When a neutral Nb vacancy in Nb2WSi6 in C222 (36-atom cell, from the pure elements) is calculated with HSE06 (remark: doubtful: it includes the strain energy of another functional's geometry), the defect formation enthalpy ΔHf is 3.93 eV. We ran r2SCAN on In3Al2Sb5 in R3m and found that its volume per atom is 32.8 Å³ per atom. When the (100) surface of YCoGe2 in Cmcm (4.1 Å film) is calculated with r2SCAN+rVV10, the density of states within about 0.2 eV of the Fermi energy is 0.659 states/eV per atom. When substitutional Zr on the Hf site (Zr(Hf)) in HfFe5 in F-43m (1 in 4) is calculated with PBEsol, the density of states within about 0.4 eV of the Fermi energy is 0.933 states/eV per atom, the spin polarization near the Fermi level is -24.53 %, the total spin moment ms of the cell is 40.05 μ_B and the largest local spin magnetic moment μ_spin is 2.829 μ_B. When the (10-10) facet of CaAg2In in P6_3/mmc (4.1 Å film) is calculated with r2SCAN+D4 (remark: doubtful), the vacuum work function is 3.20 eV. We ran PBEsol on substitutional N on the C site (N(C)) (next to 3 Si and 1 Ti) in NbTi2SiC4 in P3m1 (1 in 16) and found that its density of states within about 0.4 eV of the Fermi energy is 0.377 states/eV per atom. When neutral interstitial F (F(i)) in Hg2Zn2Se3Te in P-4m2 (32-atom cell, from the pure elements) is calculated with r2SCAN+D3(BJ)-ATM (remark: doubtful: it includes the strain energy of another functional's geometry), the defect formation enthalpy ΔHf is -1.92 eV. We ran PBEsol on substitutional Fe on the Al site (Fe(Al)) in Nb2WAlC2 in P6_3mc (1 in 8) (remark: doubtful) and found that its ΔE_sub is 1.23 eV. When LaGaN2 in P3_121 is calculated with HSE06, the volume per atom is 15.1 Å³ per atom. When Hf3MoRu2 in P4/mmm is calculated with MACE-MPA-0 (machine-learned potential), the Hill shear modulus is 80.63 GPa, the E_Hill is 211.7 GPa, the stiffness matrix element C11 is 348.8 GPa, the stiffness matrix element C12 is 123.7 GPa, the stiffness matrix element C13 is 107.1 GPa and the stiffness matrix element C33 is 326.9 GPa. When a neutral In vacancy (V(In)) (site 4 of 5) in In12SnBi3 in P4/mmm (32-atom cell) is calculated with r2SCAN (remark: doubtful: it relaxed to a cell whose proportions differ from the given one's by over 8%), the density of states within about 0.4 eV of the Fermi energy is 0.425 states/eV per atom. When WSSe in Pnma is calculated with rVV10, the E_f is -0.68 eV atom⁻¹. We ran B3PW91 on substitutional Se on the Te site (Se(Te)) (6-fold site) in sulphotsumoite (Bi3Te2S) (25% Se) (remark: doubtful) and found that its calculated largest Eg near the Fermi energy is 0.520 eV and its calculated E_gap (HOMO-LUMO) is 0.520 eV. When Zr2TiS2Se4 in C2/m is calculated with rVV10 (remark: doubtful: the gap is so narrow that the bands may be crossed or inverted), the calculated E_gap is 0.07 eV. When Ca4Ta4SO13 in Pmma (far pair) is calculated with MACE-MPA-0 (machine-learned potential), the pair interaction energy (negative = attractive) is 0.246 eV. Experiment gives Al2SiO5 (phase not stated) a refractive index of 1.66 (at 589 nm, orthorhombic). When Al2SiO5 in Cmcm is calculated with HSE06+BSE, the BSE refractive index at 589 nm is 1.785. We ran HSE12s+SOC on a neutral B vacancy (V(B)) (site 2 of 2) in MgTa3B8 in P6/mmm (48-atom cell) and found that its density of states within about 0.4 eV of the Fermi energy is 0.209 states/eV per atom. When a neutral Se vacancy (V(Se)) in Cr2S3Se in P3m1 (24-atom cell) is calculated with r2SCAN+rVV10 (remark: doubtful), the mean radial displacement of the defect's first coordination shell (positive outward) is 0.165 Å and the greatest distance moved by any host atom is 0.299 Å. We ran PBEsol on the (010) facet of Sc5S6 in C2/m (16.3 Å film) and found that its vacuum work function is 3.48 eV. When the (010) facet of RbCo3O6 in C2/m (16.8 Å film) is calculated with PBEsol, the density of states within about 0.2 eV of the Fermi energy is 0.565 states/eV per atom, the spin polarization near the Fermi level is -81.91 % and the largest local spin magnetic moment μ_spin is 1.793 μ_B. When the (001) facet of VAlF5 in Immm (11.3 Å film) is calculated with HSEsol, the magnetization M is 0.43 Bohr magnetons per atom. When RbCdInIBr5 in P1 is calculated with LAK (remark: doubtful: it includes the strain energy of another functional's geometry), the energy relative to the composition-weighted average of RbCdInBr6 and RbCdInI6 in their P312 forms is -1.796 meV/atom. We ran PBEsol on PdGeSe in Pca2_1 and found that its E_f is -0.46 eV atom⁻¹. When a (001) film of HfTi2Sb (about 8 Å thick (on the ordered crystal's own axes), with Ta for the outermost Ti) is calculated with PBEsol, the vacuum work function is 4.35 eV. We ran HSE06 on substitutional Nb on the Ti site (Nb(Ti)) in HfTi2B4 in Immm (1 in 10) and found that its ΔE_sub is -0.13 eV. We ran PBEsol on the (100) facet of Mg8In3 in C2/m (14.4 Å film) and found that its density of states within about 0.2 eV of the Fermi energy is 0.437 states/eV per atom. When the (101) facet of TiNb4Mo5 in P4/mmm (12.5 Å film) is calculated with PET-MAD-S 1.6 (machine-learned potential), the specific surface energy is 2.89 J/m2. We ran PET-MAD-S 1.6 (machine-learned potential) on BaHAt in P4/nmm and found that its Hill shear modulus is 12.23 GPa, its E_Hill is 30.45 GPa, its stiffness matrix element C11 is 40.90 GPa, its stiffness matrix element C12 is 12.86 GPa, its stiffness matrix element C13 is 14.68 GPa and its stiffness matrix element C33 is 21.13 GPa. We ran PBEsol on LaFe in R-3m and found that its E_f is 0.05 eV atom⁻¹. We ran r2SCAN on substitutional Pb on the Ga site (Pb(Ga)) (site 2 of 3) in Sr2PdZn3Ga4 in C222 (1 in 12) and found that its density of states within about 0.4 eV of the Fermi energy is 0.394 states/eV per atom. When CdHgZn2Sn4Sb8 in C2 is calculated with SOGGA (remark: doubtful: it includes the strain energy of another functional's geometry), the energy relative to the composition-weighted average of HgZnSn2Sb4 and CdZnSn2Sb4 in their Ama2 forms is 0.213 meV/atom. We ran HSE06 on the (10-10) facet of Mg3La3Au2In in P-62m (13.1 Å film) and found that its calculated E_gap is 0.00 eV.